First-principles data

crystal & space group & functional & result \\
\hline
Ag4O2N2S & Pna21 & DFT-r2SCAN & hole mass (along c) 0.75 m_e; hole mass (along a) 1.2 m_e; hole mass (along b) 2.0 m_e \\
Li2CuHgF6 & P21/c & DFT-r2SCAN & hole mass (at 3° from the normal to the ab plane) 14 m_e \\
monoclinic Na$_{3}$Tb$_{2}$TmS$_{6}$ & C2/m & DFT-r2SCAN & hole mass (along a) 0.79 m_e; hole mass (along b) 0.79 m_e; hole mass (normal to the ab plane) 2.7 m_e \\
monoclinic Ba$_{3}$TiMo$_{2}$O$_{9}$ & C2 & r2SCAN+U & hole mass (along b) 0.79 m_e; hole mass (at 11° from [10−1]) 7.8 m_e; hole mass (at 24° from the normal to the ab plane) 25 m_e \\
monoclinic Ho$_{3}$ONSe$_{2}$ & C2/m & DFT-r2SCAN & hole mass (along b) 0.73 m_e; hole mass (at 17° from a) 0.88 m_e; hole mass (at 17° from the normal to the ab plane) 2.5 m_e \\
monoclinic BaPd$_{2}$F$_{8}$ & C2/m & DFT-r2SCAN & hole mass (at 21° from [101]) 6.9 m_e; hole mass (along b) 8.8 m_e \\
monoclinic Ba$_{2}$Zn$_{3}$F$_{10}$ & C2/m & DFT-r2SCAN & hole mass (at 31° from the normal to the ab plane) 6.6 m_e; hole mass (at 12° from [10−1]) 14 m_e; hole mass (along b) 16 m_e \\
trigonal LuAg$_{2}$ScO$_{4}$ & P$\bar{3}$m1 & DFT-r2SCAN & hole mass (in the ab plane) 1.5 m_e; hole mass (along c) 6.0 m_e \\
monoclinic NaPb$_{2}$LaSe$_{4}$ & P2/m & r2SCAN+rVV10 & hole mass (at 4° from c) 0.42 m_e; hole mass (at 4° from the normal to the bc plane) 0.60 m_e; hole mass (along b) 1.7 m_e \\
trigonal KTlSeO$_{3}$ & P$\bar{3}$m1 & DFT-r2SCAN & hole mass (in the ab plane) 11 m_e; hole mass (along c) 0.57 m_e \\
triclinic CaPdVO$_{5}$ & P$\bar{1}$ & DFT-r2SCAN & hole mass (at 18° from [01−1]) 3.3 m_e; hole mass (at 23° from [011]) 3.9 m_e; hole mass (at 12° from the normal to the bc plane) 14 m_e \\
monoclinic Cs$_{2}$Ni$_{2}$PaS$_{4}$ & C2/m & DFT-r2SCAN & hole mass (at 5° from the normal to the ab plane) 1.5 m_e; hole mass (along b) 2.3 m_e; hole mass (at 5° from a) 4.0 m_e \\
triclinic CoNb$_{3}$(PO$_{4}$)$_{6}$ & P1 & r2SCAN+U & hole mass (at 11° from the normal to the ab plane) 11 m_e; hole mass (at 25° from [10−1]) 15 m_e; hole mass (at 10° from b) 21 m_e \\
monoclinic Ba$_{3}$Fe$_{2}$Ga$_{2}$Al$_{2}$O$_{12}$ & P2$_{1}$ & r2SCAN+U & hole mass (along a) 8.3 m_e; hole mass (normal to the ab plane) 21 m_e; hole mass (along b) 24 m_e \\
monoclinic La(OH)Se & P2$_{1}$/m & DFT-r2SCAN & hole mass (along a) 0.53 m_e; hole mass (along b) 1.0 m_e; hole mass (normal to the ab plane) 30 m_e \\
rhombohedral Cs$_{2}$K$_{2}$HgSb$_{2}$ & R$\bar{3}$m & r2SCAN+rVV10 & hole mass (in the ab plane) 1.8 m_e; hole mass (along c) 1.1 m_e \\